Calculated properties

orthorhombic InAlSe₂S (space group Cmc2₁) was studied in r²SCAN+rVV10, where its magnetization M equals 0.00 μ_B/atom. Within r²SCAN, Cs2PtF6 (space group P-3m1) is found to have a magnetization M of 0.00 μ_B/atom. Within r²SCAN, cubic IrAl₂ (space group Fm3̄m) is found to have a magnetization M of 0.00 μ_B/atom. Within r²SCAN, tetragonal Fe₄Rh₃Pd (space group P4/mmm) is found to have a magnetization M of 2.09 μ_B/atom. Within r²SCAN, monoclinic Ca₂Pd₂O₅ (space group P2₁/c) is found to have a magnetization M of 0.00 μ_B/atom. Within r²SCAN, hexagonal Co₃Ir (space group P6₃/mmc) is found to have a magnetization M of 1.62 μ_B/atom. Within r²SCAN, Sc4C3 (space group I4/mmm) (remark: the magnetic order is undecided) is found to have a magnetization M of 0.14 μ_B/atom. Within r²SCANh, monoclinic Y₆O₈(O₂) (space group C2/m) is found to have a magnetization M of 0.00 μ_B/atom. Ir2ReO6 (space group P42/mnm) was studied in GGA-PBEsol (remark: the magnetic order is undecided), where its magnetization M equals 0.07 μ_B/atom. Within r²SCAN+rVV10, trigonal YbYI₅ (space group P3̄) is found to have a magnetization M of 0.00 μ_B/atom. tetragonal Mn₄Rh₂IrPt (space group I4/mmm) was studied in r²SCAN, where its magnetization M equals 0.00 μ_B/atom. orthorhombic Zr₃TaTc₄C₄ (space group Pma2) was studied in GGA-PBEsol, where its magnetization M equals 0.00 μ_B/atom. orthorhombic aluminum oxybromide (AlOBr) (space group Pca2₁) was studied in rev-vdW-DF2, where its magnetization M equals 0.00 μ_B/atom. Within r²SCAN, cubic ordered Sn₀.₁₂₅Ge₀.₈₇₅ (space group P4̄3m) is found to have a magnetization M of 0.00 μ_B/atom. Within r²SCAN+U+rVV10, triclinic Mn(O₂)(SO₄)·7H₂O (space group P1̄) is found to have a magnetization M of 0.00 μ_B/atom. Within r²SCAN+rVV10, triclinic NaCo₂InIr₂S₈ (space group P1̄) is found to have a magnetization M of 0.00 μ_B/atom. monoclinic MoRh₂Cu (space group C2/m) was studied in r²SCAN, where its magnetization M equals 0.00 μ_B/atom. Zr2(PO2F2)2(PO3F)(PO4)F (space group P21/m) was studied in r²SCAN+rVV10, where its magnetization M equals 0.00 μ_B/atom. trigonal Sc₂CF₂ (space group P3̄m1) was studied in r²SCAN+rVV10, where its magnetization M equals 0.00 μ_B/atom. KSrLaTi2ReO9 (space group P3m1) was studied in r²SCAN+U, where its magnetization M equals 0.00 μ_B/atom. triclinic YV₆W (space group P1̄) was studied in r²SCAN, where its magnetization M equals 0.00 μ_B/atom. monoclinic Co₃NiIr₅Pt (space group Pm) was studied in r²SCAN, where its magnetization M equals 0.89 μ_B/atom. trigonal AlSiCN (space group P3m1) was studied in r²SCAN, where its magnetization M equals 0.00 μ_B/atom. triclinic CoAu₂Mo₂Te₅ (space group P1̄) was studied in r²SCAN+rVV10 (remark: the magnetic order is undecided), where its magnetization M equals 0.10 μ_B/atom.